amorphous ZrO₂ network, reaction Zr-O + H2 → Zr-H + H-O of one molecule with one Zr-O bond, attack on the Zr of an ZrO7 unit at one 2.01 Å bond chosen for a low saddle point, leaving O shared by 2 Zr with a bridging angle of 150° by rev-vdW-DF2 on r2SCAN+rVV10 geometries (remark: not checked against measurements; a learned potential made the glass; the search is unsure in glasses with a metal) -> pre-reactive complex energy relative to the separated reactants (free molecule and empty glass) 0.32 eV
hydrogenated amorphous silicon carbonitride (a-SiCN:H, 39 at.% H, Si₃₆N₂₂C₂₈H₅₄ cell), reaction Si-C + HCl → Si-Cl + H-C of one molecule with one Si-C bond, one site picked for a low-lying TS, d(Si–C) = 1.92 Å, attacked Si bound to 2 N + 2 C, leaving C to 1 H + 3 Si, ∠Si–C–X = 93°, 102°, 146° by r2SCAN on r2SCAN+rVV10 geometries (remark: not checked against measurements; the glass is a bond-switching model) -> pre-reactive complex energy relative to the separated reactants (free molecule and empty glass) -0.13 eV
bond-switching model of amorphous SiO₂ at normal density, reaction Si-O + NH3 → Si-NH2 + H-O of one molecule with one Si-O bond, attack on the Si of an SiO4 unit at one 1.63 Å bond chosen for a low saddle point, leaving O shared by 2 Si with a bridging angle of 131° by r2SCAN+rVV10 (remark: not checked against measurements; the glass is a bond-switching model) -> pre-reactive complex energy relative to the separated reactants (free molecule and empty glass) -0.56 eV
amorphous Y2Si2O7, reaction Si-O + H2O → Si-OH + H-O of one molecule with one Si-O bond, at one 1.7 Å bond picked for a low product, with the attacked Si bonded to 4 O, and the leaving O to 2 Si and 1 Y at angles of 128° and 139° to the bond by rev-vdW-DF2 on r2SCAN+rVV10 geometries (remark: not checked against measurements; a learned potential made the glass; other bonds change too; the search is unsure in glasses with a metal) -> pre-reactive complex energy relative to the separated reactants (free molecule and empty glass) -0.09 eV
amorphous Si₅₂N₅₆H₁₆ (a model of Si-rich SiN:H at 13 at.% H concentration), reaction Si-N + H2O → Si-OH + H-N of one molecule with one Si-N bond, one site selected as typical, initial bond length 1.75 Å, attacked Si linked to 1 H and 3 N, leaving-group N to 3 Si at 108° and 125° to the bond being broken by r2SCAN+rVV10 (remark: not checked against measurements; the glass is a bond-switching model; other bonds change too) -> pre-reactive complex energy relative to the separated reactants (free molecule and empty glass) -0.62 eV
amorphous SiC:H with a hydrogen content of 42 at.% (simulation cell Si₄₀C₄₄H₆₀), reaction Si-C + HF → Si-F + H-C of one molecule with one Si-C bond, Si–C 1.95 Å, one bond taken as typical, target Si linked to 1 H and 3 C, outgoing C linked to 4 Si at 108°/109°/110° to the bond by PBE0-D3(BJ) on r2SCAN+rVV10 geometries (remark: not checked against measurements; the glass is a bond-switching model) -> pre-reactive complex energy relative to the separated reactants (free molecule and empty glass) -0.06 eV
B/P co-doped amorphous silica (3 B and 2 P per 14 Si, Si₂₈B₆P₄O₇₅ supercell), reaction P=O + NH3 → P(NH2)-OH of one molecule with one P=O bond, one typical 1.45 Å bond, attacked P center with r_P–O = 1.45/1.56/1.57/1.58 Å, O of P=O coordinated by 1 P by r2SCAN+rVV10 (remark: not checked against measurements; the glass is a bond-switching model) -> pre-reactive complex energy relative to the separated reactants (free molecule and empty glass) -0.42 eV
amorphous Ta₂O₅ network, reaction Ta-O + NH3 → Ta-NH2 + H-O of one molecule with one Ta-O bond, bond selected as typical, Ta–O distance 2.13 Å, first shell of 6 O for the attacked Ta and 3 Ta for the leaving O, Ta–O–Ta angles involving the bond 98°, 147° by rev-vdW-DF2 on r2SCAN+rVV10 geometries (remark: not checked against measurements; a learned potential made the glass; the search is unsure in glasses with a metal) -> pre-reactive complex energy relative to the separated reactants (free molecule and empty glass) 0.36 eV
amorphous Zr2Al2O7, reaction Al-O + H2O → Al-OH + H-O of one molecule with one Al-O bond, at one 1.82 Å bond picked as typical, with the attacked Al bonded to 5 O, and the leaving O to 1 Al and 2 Zr at angles of 108° and 136° to the bond by PBE0-D3(BJ) on r2SCAN+rVV10 geometries (remark: not checked against measurements; a learned potential made the glass; other bonds change too; the search is unsure in glasses with a metal) -> pre-reactive complex energy relative to the separated reactants (free molecule and empty glass) 0.99 eV
porous organosilicate glass (SiCOH) with a CH3:Si ratio of 2:3 (Si₂₇C₁₈O₄₅H₅₄ model), reaction Si-CH3 + HF → Si-F + CH4 of one molecule with one Si-CH3 bond, site selected as typical, Si–C distance 1.84 Å, first shell of 3 O and 1 C for the attacked Si, 3 H and 1 Si for the leaving C, Si–C–neighbor angles 110°, 111°, 112° by r2SCAN on r2SCAN+rVV10 geometries (remark: not checked against measurements; the glass is a bond-switching model) -> pre-reactive complex energy relative to the separated reactants (free molecule and empty glass) -0.41 eV
amorphous SiO₂ with one OH group per six Si atoms (Si₃₆O₇₅H₆ model), reaction Si-OH + NH3 → Si-NH2 + H2O of one molecule with one Si-OH bond, attack at Si with 4 O nearest neighbors, breaking a typical 1.61 Å bond to O, which has 1 H and 1 Si as neighbors and a bond angle of 125° by PBE0-D3(BJ) on r2SCAN+rVV10 geometries (remark: not checked against measurements; the glass is a bond-switching model) -> pre-reactive complex energy relative to the separated reactants (free molecule and empty glass) -0.11 eV
amorphous SiBCN with 8% H (modelled as Si28B24N54C8H10), reaction B-C + HF → B-F + H-C of one molecule with one B-C bond, at one 1.61 Å bond picked as typical, with the attacked B bonded to 2 N and 1 C, and the leaving C to 1 B and 3 Si at angles of 102°, 110° and 132° to the bond by PBE0-D3(BJ) on r2SCAN+rVV10 geometries (remark: not checked against measurements; the glass is a bond-switching model; this glass's gap and easiest reactions may be those of defects) -> pre-reactive complex energy relative to the separated reactants (free molecule and empty glass) -0.65 eV
amorphous SiO_x (x = 1.75) in a supercell of composition Si₄₀O₇₀, reaction Si-Si + H2O → Si-OH + H-Si of one molecule with one Si-Si bond, at one 2.29 Å bond picked for a low transition state and as typical, with the attacked Si bonded to 3 O and 1 Si, and the leaving Si to 3 O and 1 Si at angles of 100°, 109° and 120° to the bond by r2SCAN+rVV10 (remark: not checked against measurements; the glass is a bond-switching model) -> pre-reactive complex energy relative to the separated reactants (free molecule and empty glass) 0.18 eV
amorphous HfSiO₄ network, reaction Si-O + H2 → Si-H + H-O of one molecule with one Si-O bond, scissile bond of 1.6 Å chosen to give a low-energy product, attacked Si center 4-fold coordinated by O, departing O 2-fold by Si with a bond angle of 130° by r2SCAN on r2SCAN+rVV10 geometries (remark: not checked against measurements; a learned potential made the glass; the search is unsure in glasses with a metal) -> pre-reactive complex energy relative to the separated reactants (free molecule and empty glass) 0.05 eV
amorphous Si2N2O, reaction Si-N + HF → Si-F + H-N of one molecule with one Si-N bond, at one 1.75 Å bond picked as typical, with the attacked Si bonded to 4 N, and the leaving N to 3 Si at angles of 109° and 121° to the bond by PBE0-D3(BJ) on r2SCAN+rVV10 geometries (remark: not checked against measurements; a learned potential made the glass) -> pre-reactive complex energy relative to the separated reactants (free molecule and empty glass) -0.30 eV
non-crystalline silicon oxycarbide containing 9 atom % C but no H (simulation cell Si₄₂C₁₀O₆₄), reaction Si-C + NH3 → Si-NH2 + H-C of one molecule with one Si-C bond, Si–C 1.89 Å, one bond taken as typical, target Si linked to 2 O and 2 C, outgoing C linked to 4 Si at 84°/103°/112° to the bond by r2SCAN+rVV10 (remark: not checked against measurements; the glass is a bond-switching model; other bonds change too) -> pre-reactive complex energy relative to the separated reactants (free molecule and empty glass) 0.45 eV
organosilicate glass (SiCOH) with one methyl group to each Si (modelled as Si22C22O33H66), reaction Si-O + HCl → Si-Cl + H-O of one molecule with one Si-O bond, at one 1.63 Å bond picked as typical, with the attacked Si bonded to 3 O and 1 C, and the leaving O to 2 Si at an angle of 145° to the bond by r2SCAN+rVV10 (remark: not checked against measurements; the glass is a bond-switching model) -> pre-reactive complex energy relative to the separated reactants (free molecule and empty glass) -0.49 eV
amorphous Si₄O₅N₂ network, reaction Si-O + HF → Si-F + H-O of one molecule with one Si-O bond, site selected as typical, Si–O distance 1.61 Å, first shell of 2 O and 2 N for the attacked Si and 2 Si for the leaving O, Si–O–Si = 167° by r2SCAN+rVV10 (remark: not checked against measurements; a learned potential made the glass) -> pre-reactive complex energy relative to the separated reactants (free molecule and empty glass) -0.44 eV
phosphosilicate glass (P/Si molar ratio 0.125, simulated as Si₃₂P₄O₇₄), reaction Si-O + HBr → Si-Br + H-O of one molecule with one Si-O bond, scissile bond of 1.63 Å chosen to give a low-energy product, attacked Si center 4-fold coordinated by O, departing O 2-fold by Si with a bond angle of 137° by r2SCAN+rVV10 (remark: not checked against measurements; the glass is a bond-switching model) -> pre-reactive complex energy relative to the separated reactants (free molecule and empty glass) -0.45 eV
amorphous CaMgSi2O6, reaction Mg-O + H2O → Mg-OH + H-O of one molecule with one Mg-O bond, at one 1.91 Å bond picked as typical, with the attacked Mg bonded to 4 O, and the leaving O to 1 Si, 1 Mg and 1 Ca at angles of 98° and 142° to the bond by r2SCAN+rVV10 (remark: not checked against measurements; a learned potential made the glass; other bonds change too; the search is unsure in glasses with a metal) -> pre-reactive complex energy relative to the separated reactants (free molecule and empty glass) -0.03 eV
amorphous TiO₂ network, reaction Ti-O + NH3 → Ti-NH2 + H-O of one molecule with one Ti-O bond, attack on the Ti of an TiO5 unit at one 1.92 Å bond chosen for a low saddle point, leaving O shared by 3 Ti at 105° and 114° to that bond by r2SCAN on r2SCAN+rVV10 geometries (remark: not checked against measurements; a learned potential made the glass; other bonds change too; the search is unsure in glasses with a metal) -> pre-reactive complex energy relative to the separated reactants (free molecule and empty glass) -0.25 eV
amorphous InGaZnO₄ network, reaction In-O + H2O → In-OH + H-O of one molecule with one In-O bond, reaction at one typical 2.19 Å bond, where the attacked In has 6 O ligands and the departing O binds 4 In at 108°, 112° and 139° to that bond by r2SCAN on r2SCAN+rVV10 geometries (remark: not checked against measurements; a learned potential made the glass; other bonds change too; the search is unsure in glasses with a metal) -> pre-reactive complex energy relative to the separated reactants (free molecule and empty glass) 0.43 eV
amorphous SiOCN (hydrogen content 11 at.%, cell composition Si₄₀O₄₀N₁₈C₁₀H₁₄), reaction Si-O + H2O → Si-OH + H-O of one molecule with one Si-O bond, site selected as typical, Si–O distance 1.62 Å, first shell of 3 O and 1 N for the attacked Si and 2 Si for the leaving O, Si–O–Si = 120° by r2SCAN+rVV10 (remark: not checked against measurements; the glass is a bond-switching model) -> pre-reactive complex energy relative to the separated reactants (free molecule and empty glass) -0.65 eV
amorphous ZrSiO₄ network, reaction Zr-O + H2O → Zr-OH + H-O of one molecule with one Zr-O bond, local geometry of one site picked for a low-energy final state: 2.02 Å bond from the attacked Zr (6 O ligands) to the leaving O (bound to 3 Zr, angles to the bond 92° and 159°) by rev-vdW-DF2 on r2SCAN+rVV10 geometries (remark: not checked against measurements; a learned potential made the glass; other bonds change too; the search is unsure in glasses with a metal) -> pre-reactive complex energy relative to the separated reactants (free molecule and empty glass) -0.88 eV
organosilicate glass (SiCOH) with CH2 as a quarter of its bridges (modelled as Si32C16O48H32), reaction Si-O + HCl → Si-Cl + H-O of one molecule with one Si-O bond, at one 1.63 Å bond picked for a low transition state, with the attacked Si bonded to 3 O and 1 C, and the leaving O to 2 Si at an angle of 130° to the bond by PBE0-D3(BJ) on r2SCAN+rVV10 geometries (remark: not checked against measurements; the glass is a bond-switching model) -> pre-reactive complex energy relative to the separated reactants (free molecule and empty glass) -0.50 eV
amorphous SiN:H containing 20 at.% hydrogen (modeled as Si₄₄N₆₂H₂₆), reaction Si-H + NH3 → Si-NH2 + H2 of one molecule with one Si-H bond, scissile bond 1.48 Å, one site picked for a low-lying TS, Si reaction center bound to H (1.48 Å), N (1.78 Å), N (1.81 Å) and N (1.82 Å), departing H bound to 1 Si by PBE0-D3(BJ) on r2SCAN+rVV10 geometries (remark: not checked against measurements; the glass is a bond-switching model) -> pre-reactive complex energy relative to the separated reactants (free molecule and empty glass) -0.69 eV
amorphous sp²-bonded BN, reaction B-N + NH3 → B-NH2 + H-N of one molecule with one B-N bond, at one 1.47 Å bond picked as typical, with the attacked B bonded to 3 N, and the leaving N to 3 B at angles of 110° and 122° to the bond by r2SCAN on r2SCAN+rVV10 geometries (remark: not checked against measurements; the glass is a bond-switching model; other bonds change too) -> pre-reactive complex energy relative to the separated reactants (free molecule and empty glass) -0.56 eV
fluorine-doped silicate glass (SiOF) with 7 at% F (Si₃₆F₈O₆₈ supercell), reaction Si-F + NH3 → Si-NH2 + HF of one molecule with one Si-F bond, at one 1.58 Å bond picked for a low transition state, with the attacked Si bonded to F at 1.58, O at 1.60, O at 1.61 and O at 1.62 Å, and the leaving F to Si at 1.58 Å, the 1st of 2 such by r2SCAN+rVV10 (remark: not checked against measurements; the glass is a bond-switching model) -> pre-reactive complex energy relative to the separated reactants (free molecule and empty glass) -0.23 eV
amorphous Al2SiO5, reaction Si-O + H2O → Si-OH + H-O of one molecule with one Si-O bond, at one 1.57 Å bond picked for a low transition state, with the attacked Si bonded to 4 O, and the leaving O to 1 Si and 1 Al at an angle of 147° to the bond by r2SCAN+rVV10 (remark: not checked against measurements; a learned potential made the glass; other bonds change too; the search is unsure in glasses with a metal) -> pre-reactive complex energy relative to the separated reactants (free molecule and empty glass) -1.05 eV
amorphous GeO2, reaction Ge-O + HF → Ge-F + H-O of one molecule with one Ge-O bond, at one 1.76 Å bond picked as typical, with the attacked Ge bonded to O at 1.75, O at 1.76, O at 1.77 and O at 1.77 Å, and the leaving O to 2 Ge at an angle of 126° to the bond by r2SCAN+rVV10 (remark: not checked against measurements; a learned potential made the glass) -> pre-reactive complex energy relative to the separated reactants (free molecule and empty glass) -0.63 eV
amorphous SrTiO₃ network, reaction Sr-O + H2O → Sr-OH + H-O of one molecule with one Sr-O bond, at one typical 2.65 Å bond of the attacked SrO7 unit, leaving-group O attached to 1 Ti and 3 Sr, its other bonds at 101°, 116° and 125° to this one by r2SCAN on r2SCAN+rVV10 geometries (remark: not checked against measurements; a learned potential made the glass; other bonds change too; the search is unsure in glasses with a metal) -> pre-reactive complex energy relative to the separated reactants (free molecule and empty glass) 0.29 eV
amorphous Na₂Si₂O₅ network, reaction Si-O + H2O → Si-OH + H-O of one molecule with one Si-O bond, one representative 1.56 Å bond forming angles of 112°, 113° and 144° at O, with 4 O ligands on the attacked Si and 1 Si and 3 Na on the leaving O by rev-vdW-DF2 on r2SCAN+rVV10 geometries (remark: not checked against measurements; a learned potential made the glass; other bonds change too; the search is unsure in glasses with a metal; includes a lasting rearrangement of the glass) -> pre-reactive complex energy relative to the separated reactants (free molecule and empty glass) -0.39 eV